Computed values

r²SCAN run on Ta2Pd9Au [P4/mmm] finished: bulk modulus K = 201 GPa
r²SCAN run on Pd2Pt3In2 [C2/m] finished: bulk modulus K = 178 GPa
r²SCAN run on Ba2BiF8 [Imm2] finished: bulk modulus K = 55 GPa
r²SCAN+U run on Mg14TiVO16 [Pmmm] finished: bulk modulus K = 168 GPa
r²SCAN run on Cu2GaS3 [Cc] finished: bulk modulus K = 86 GPa
r²SCAN+rVV10 run on TaMoS4 [Cm] finished: bulk modulus K = 56 GPa
r²SCAN run on Nb2AuC [P63/mmc] finished: bulk modulus K = 204 GPa
r²SCAN run on Y2Mn3Al [R-3m] finished: bulk modulus K = 64 GPa
r²SCAN+U run on KNiP3O9 [R3] finished: bulk modulus K = 41 GPa
r²SCAN run on Y2Ni2Ga [C2/c] finished: bulk modulus K = 96 GPa
r²SCAN run on SrRh2O4 [Pmmn] finished: bulk modulus K = 136 GPa
r²SCAN run on Y3Ag [P4/mmm] finished: bulk modulus K = 49 GPa
r²SCAN+U run on Cs2CoF6 (cesium hexafluorocobaltate(IV)) [Fm-3m] finished: bulk modulus K = 19 GPa
r²SCAN+rVV10 run on Ba3Al3P5 [R-3c] finished: bulk modulus K = 45 GPa
r²SCAN run on Sc4Ga2CN [P-3m1] finished: bulk modulus K = 106 GPa
r²SCAN run on Pt3Cu2Ga [Cmmm] finished: bulk modulus K = 211 GPa
r²SCAN+U+rVV10 run on NiOF3 [P-1] finished: bulk modulus K = 29 GPa
r²SCAN+rVV10 run on Ba4RhAg [C2/c] finished: bulk modulus K = 15 GPa
r²SCAN+rVV10 run on C3H6N2O4 [P21/c] finished: bulk modulus K = 15 GPa
r²SCAN run on FeNiSi4 [R-3m] finished: bulk modulus K = 187 GPa
r²SCAN run on PrNi2Si2 [I4/mmm] finished: bulk modulus K = 132 GPa
r²SCAN run on Sc2HfNi4Ge2Si2 [Immm] finished: bulk modulus K = 156 GPa
r²SCAN+rVV10 run on ZrSnTe3 [Pnma] finished: bulk modulus K = 23 GPa
r²SCAN+rVV10 run on Rb2Y2NpSe6 [C2/m] finished: bulk modulus K = 32 GPa